Simulation summary

1. Te (C2/m), at 0.5 GPa: rev-vdW-DF2 (remark: doubtful: it relaxed to a cell whose proportions differ from the given one's by over 8%) calculated band gap 0.00 eV; vs lab value: Te (trigonal) at ambient pressure: band gap = 0.33 eV (thermal gap)
2. ordered In0.5Ga0.5P0.5As0.5 (Pmm2): DFT-PBE lattice constant a 4.111 Å, lattice constant b 4.138 Å, lattice constant c 5.886 Å, density 4.817 g/cm³, mean distance to the nearest neighbour 2.486 Å